{"formula": "KHg2AlS4", "sg": "I222", "case": "neutral K vacancy, 32-atom cell, from the pure elements", "xc": "LDA", "remark": "doubtful: it includes the strain energy of another functional's geometry", "formation energy E_f [eV]": 4.32}
{"formula": "Mn5Fe3", "sg": "Cmmm", "case": "N_i (q = 0) center, in the manganese-rich limit, using a cell of 32 atoms", "xc": "r²SCAN", "remark": "doubtful: the cell may not be fully relaxed", "formation energy E_f [eV]": -0.97}
{"formula": "In4Ga3As2Sb5", "sg": "P1", "case": "In_As (q = 0) center (next to 4 Ga and 2 In), vs. pure elements, 28 atoms/cell", "xc": "PET-OMAD-S (machine-learned potential)", "formation energy E_f [eV]": 0.20}
{"formula": "Se", "sg": "P212121", "case": "neutral Se interstitial, 32-atom cell, from the pure elements", "xc": "r2SCAN+D3(BJ)", "formation energy E_f [eV]": 0.21}
{"formula": "MgCuAs", "sg": "Pnma", "case": "Vac_Mg (q = 0) center (9-fold site), vs. pure elements, 48 atoms/cell", "xc": "r²SCAN", "remark": "doubtful", "formation energy E_f [eV]": 1.16}
{"formula": "LaScCu4", "sg": "P6/mmm", "case": "H_i (q = 0) center, vs. pure elements, 24 atoms/cell", "xc": "PET-OMat-S (machine-learned potential)", "formation energy E_f [eV]": -0.38}
{"formula": "Al6As5Sb", "sg": "P3m1", "case": "Vac_As (q = 0) center (site 2 of 5), vs. pure elements, 48 atoms/cell", "xc": "MACE-MPA-0 (machine-learned potential)", "formation energy E_f [eV]": 3.27}
{"formula": "NbCo4Ni", "sg": "F-43m", "case": "Vac_Nb (q = 0) center, vs. pure elements, 24 atoms/cell", "xc": "SevenNet-l3i5 (machine-learned potential)", "formation energy E_f [eV]": 3.47}
{"formula": "Hf3TaAl2C2", "sg": "P3m1", "case": "C_i (q = 0) center, vs. pure elements, 32 atoms/cell", "xc": "r²SCAN", "formation energy E_f [eV]": 1.01}
{"formula": "Y4ZnN3", "sg": "P6_3/mmc", "case": "Vac_Zn (q = 0) center, vs. pure elements, 48 atoms/cell", "xc": "PET-MAD-S 1.6 (machine-learned potential)", "formation energy E_f [eV]": 0.75}
{"formula": "TaW6Mo", "sg": "Cmmm", "case": "Vac_W (q = 0) center (site 2 of 3), vs. pure elements, 32 atoms/cell", "xc": "LDA", "remark": "doubtful: it includes the strain energy of another functional's geometry", "formation energy E_f [eV]": 3.90}
{"formula": "ordered In0.5Ga0.5S0.125Se0.875", "sg": "P1", "case": "S_Se (q = 0) center (site 1 of 7), vs. pure elements, 32 atoms/cell", "xc": "r2SCAN+D3(BJ)", "formation energy E_f [eV]": -0.14}
{"formula": "FeRh4AuGa2", "sg": "P4/mmm", "case": "Fe_Ga (q = 0) center (next to 4 Fe and 8 Rh), vs. pure elements, 32 atoms/cell", "xc": "PBEsol", "formation energy E_f [eV]": 1.69}
{"formula": "Zr3Ta2Ti3Si8", "sg": "Pm", "case": "neutral Zr vacancy (site 1 of 3), 32-atom cell, from the pure elements", "xc": "GAM", "remark": "doubtful: it includes the strain energy of another functional's geometry", "formation energy E_f [eV]": 5.32}
{"formula": "CsBe2I5", "sg": "C2", "case": "Vac_Cs (q = 0) center, vs. pure elements, 32 atoms/cell", "xc": "PBEsol", "formation energy E_f [eV]": 4.31}
{"formula": "KSO4", "sg": "P-1", "case": "Vac_O (q = 0) center (site 1 of 4), vs. pure elements, 24 atoms/cell", "xc": "HSE06", "remark": "doubtful: it includes the strain energy of another functional's geometry", "formation energy E_f [eV]": -0.70}